DFT results

formula & symmetry & system & method & remark & result \\
\hline
atomic Si on the stepped Ir(211) surface & - & Si at 1.4 at./nm², strongest binding site & rev-vdW-DF2 & - & largest displacement of a host atom 0.14 Å; strain energy of the host lattice 0.20 eV \\
CH₃C adlayer on the Al/Rh-terminated RhAl(110) surface & - & 1.01 nm² surface supercell & rev-vdW-DF2 & - & work function (4.9 per nm²) 4.13 eV; mean Bader charge per adsorbate (4.9 per nm²) -0.91 e; work function (5.9 per nm²) 3.72 eV; mean Bader charge per adsorbate (5.9 per nm²) -0.76 e; work function (6.9 per nm²) 3.68 eV; mean Bader charge per adsorbate (6.9 per nm²) -0.82 e \\
InGaZnO₄ in the amorphous phase & - & O atom (bonded to 1 In, 1 Ga and 1 Zn at 1.89 to 2.12 Å), sample 1, generated by quenching, no defect introduced & HSE06 on r²SCAN geometries & such values missed their lab check; a learned potential made the glass & quadrupole coupling C_Q of ¹⁷O -3.09 MHz \\
clean (100) surface of TiN & - & reaction [C6H6N]* + Ru(dmbd)(CO)3 → [C6H6N]Ru(dmbd)(CO)2* + CO (Ru(dmbd)(CO)3 = tricarbonyl(2,3-dimethylbutadiene)ruthenium) at a full inhibitor layer of aniline (bound by aniline → C6H6N* + ½ H2; 4.5 per nm²), 1.78 nm² surface unit cell & optB88-vdW//r²SCAN+rVV10 & not checked against measurements; from a constrained structure, not a true saddle; its electronic state is in doubt & activation barrier (from the adsorbed state) 4.88 eV \\
vertical stack of monolayer PtSe₂ (top) and polar monolayer CuInP₂Se₆ (bottom) & - & √3×√3 on 1×1 cells, rotated by 30°, the polar layer strained to fit & r²SCAN+rVV10 & not checked against measurements & biaxial strain of the CuInP2Se6 layer -0.46 %; magnitude of the electrostatic potential step across a lone CuInP2Se6 layer on this lattice 0.375 V; biaxial strain of the PtSe2 layer 0.00 % \\
clean Cu(111) surface & - & O atom (bonded to 3 Cu of the surface) of the adsorbed product of the step RuO4 → RuO3* + O*, adsorbed at a surface density of 1.14 × 10¹⁴ per cm² & RPBE ΔSCF on r²SCAN+rVV10 geometries & not checked against measurements; the product may have lower forms & core-level O 1s binding-energy shift (relative to O bonded to Ru in gaseous RuO4, after adding the adsorbate-free surface's work function) -5.72 eV \\
MoCp(CO)3 adsorbed on Mo(110) & - & - & rev-vdW-DF2 & - & shortest bond from adsorbate Mo to surface Mo 2.82 Å; shortest bond from adsorbate C to surface Mo 2.18 Å; shortest bond from adsorbate O to surface Mo 2.10 Å; longest Mo-C bond length within the adsorbate 2.35 Å; C-C bond length within the adsorbate 1.43 Å; longest C-O bond length within the adsorbate 1.37 Å \\
MoSi2 & I4/mmm & free-standing 1.19 nm thick (101) film, 12 atomic layers, both faces Si-terminated and cut 0.99 Å above the next Mo layer, 300 K, current along [010] & PBEsol on rescaled r²SCAN geometries & not checked against measurements & ballistic conductance per width (Fermi level shifted by -0.2 eV) 8.42 G₀/nm; ballistic conductance per width (Fermi level shifted by -0.1 eV) 8.31 G₀/nm; ballistic conductance per width (Fermi level shifted by +0.1 eV) 6.72 G₀/nm; ballistic conductance per width (Fermi level shifted by +0.2 eV) 5.25 G₀/nm \\